{"formula": "PdTi6S12", "sg": "C2/m", "xc": "r2SCAN meta-GGA", "elastic constant (C46) [GPa]": -14.0}
{"formula": "CsPbScI₆", "sg": "#149", "xc": "r2SCAN+rVV10", "energy of formation [eV/atom]": -1.2}
{"formula": "Li₂TlCrF₆", "sg": "#15", "xc": "r2SCAN+U shifted to the HSE06 gap", "refractive index at 589 nm (along a)": 1.61, "refractive index at 589 nm (along b)": 1.65, "refractive index at 589 nm (along c)": 1.67}
{"formula": "CaRu₆P₄", "sg": "#187", "xc": "r2SCAN meta-GGA", "interband ε2 (3 eV)": 17, "interband ε2 (5 eV)": 9.3}
{"formula": "Ca₂LaMg₅", "sg": "#139", "xc": "r2SCAN meta-GGA", "resistivity times mean free path along worst axis [×10⁻¹⁶ Ω m²]": 25.1}
{"formula": "Ca₂La₂Co", "sg": "#123", "xc": "r2SCAN meta-GGA", "quadrupole coupling size (Co) [MHz]": 90.9, "highest NQR line (Co) [MHz]": 19.5}
{"formula": "RaHfSe3", "sg": "C2/m", "xc": "r2SCAN+rVV10", "electrons per atom (filled shells, Hf 5d)": 2.7, "electrons per atom (filled shells, Se 4p)": 4.8, "band centre from the valence band top (filled shells, Se 4p) [eV]": -2.28}
{"formula": "SnGeTe3", "sg": "P-31m", "xc": "r2SCAN+rVV10", "field gradient Vzz (Sn) [×10²¹ V/m²]": 1.03, "field gradient's asymmetry (Sn)": 0.00, "field gradient Vzz (Ge) [×10²¹ V/m²]": -3.66, "field gradient's asymmetry (Ge)": 0.00, "quadrupole coupling size (Ge) [MHz]": 17.4, "highest NQR line (Ge) [MHz]": 2.89}